Pb₂Ti₄O₉ClF (Cm, monoclinic)
functional: SevenNet-0 (machine-learned potential)
elastic Debye temperature: 343.6 K

Rb₃LuF₆ (C2/m, monoclinic), Br on the F site (3-fold site), 1 of 18 replaced
functional: HISS
computed widest gap near the Fermi level: 7.115 eV
computed gap between filled and empty levels: 7.115 eV

VCrRuGa (F4̄3m, cubic), (110) facet, film thickness 6.3 Å
functional: PBEsol+DMFT
largest lasting moment of a d shell in the paramagnet: 3.731 μB
largest instantaneous moment of a d shell: 3.933 μB

scheelite-type BaWO4 (I41/a), Cu substituting for W, 1 in 4
functional: vdW-DF2
remark: doubtful: it includes the strain energy of another functional's geometry
substitution energy: 12.68 eV

PbCu₂O₂ (I4₁/amd, tetragonal)
functional: SG4
electron effective mass: 0.33 electron masses

Ca₃Bi₃As₂PS₃ (Cm, monoclinic)
functional: HSE06 hybrid DFT
computed band gap: 1.47 eV

InSn₂, (001) surface slab, thickness ~7 Å, Sb replacing the outermost Sn atoms
functional: r2SCAN meta-GGA
remark: doubtful
density of states within about 0.2 eV of the Fermi level: 0.698 states/eV per atom

L11 PdAg
functional: SOGGA
density of states within about 0.4 eV of the Fermi level: 0.496 states/eV per atom

Nb₂WMo₆ (C2/m, monoclinic), (110) facet, film thickness 8.4 Å
functional: DFT (PBEsol)
density of states within about 0.2 eV of the Fermi level: 0.904 states/eV per atom

ZrNb₂CN₂ (P3̄m1, trigonal)
functional: r2SCAN+SOC
density of states within about 0.2 eV of the Fermi level: 0.387 states/eV per atom

BaPt₂GeBi (P2₁/m, monoclinic), (010) facet, film thickness 9.3 Å
functional: HISS+SOC
computed band gap: 0.00 eV

CaCu₄Zn₄ (I4/m, tetragonal), (101) facet, film thickness 7.6 Å
functional: r2SCAN meta-GGA
work function: 4.04 eV

CrRu₂Zn (P4/mmm, tetragonal)
functional: HSE06 hybrid DFT
bulk modulus: 239 GPa

HfTi2MoN4 (P-3m1), neutral N vacancy (next to 3 Mo and 3 Ti), 32-atom cell
functional: rev-vdW-DF2
density of states within about 0.4 eV of the Fermi level: 0.550 states/eV per atom

Hf3ZrBi2P2 (P3m1), (11-20) surface, 9.5 Å film
functional: HSE06 hybrid DFT
computed band gap: 0.00 eV

trirutile NiTa₂O₆, Sc on the Ni site, 1 of 4 replaced
functional: DFT (PBEsol)
substitution energy: -6.69 eV

Mg₂ScCu (C2/m, monoclinic), Cd on the Mg site (12-fold site), 1 of 16 replaced
functional: r2SCAN meta-GGA
density of states within about 0.4 eV of the Fermi level: 0.631 states/eV per atom

Y₄Zn₄AlPb (P4/m, tetragonal)
functional: HSE06 hybrid DFT
remark: doubtful
density of states within about 0.4 eV of the Fermi level: 0.470 states/eV per atom

InNiO₃ (R3c, rhombohedral), Sn on the Ni site, 1 of 8 replaced
functional: HSE06 hybrid DFT
computed widest gap near the Fermi level: 0.598 eV
computed gap between filled and empty levels: 0.598 eV
largest spin moment on one atom: 1.605 μB

Ga₂AlBP₄ (P3m1, trigonal), Se on the P site (next to 1 Al and 3 Ga), 1 of 16 replaced
functional: HSE06 hybrid DFT
substitution energy: 0.94 eV

CdP2 (Pna21), Ti substituting for Cd, 1 in 8
functional: PBEsol+DMFT
largest lasting moment of a d shell in the paramagnet: 1.902 μB
largest instantaneous moment of a d shell: 2.173 μB

V (Im-3m), W substituting for V, 1 in 32
functional: r2SCAN meta-GGA
substitution energy: -0.18 eV

ordered VW₂.₅Mo₂.₅ (C2/m, monoclinic), neutral vacant Mo site (site 3 of 3), 36-atom supercell, referenced to the pure elements
functional: r2SCAN+SOC
remark: doubtful: it includes the strain energy of another functional's geometry
formation energy: 4.01 eV

ScAl₅N₆ (P31m, trigonal), (101̄0) facet, film thickness 9.6 Å
functional: HISS
ionization energy: 7.15 eV